| Compound | Symmetry | System | Method | Atomic volume [Å3/atom] |
|---|---|---|---|---|
| Se6 Ta1 Ti2 | C2/m, No. 12 | -3.6% (001) biaxial strain | r²SCAN+D3(BJ) | 21.9 |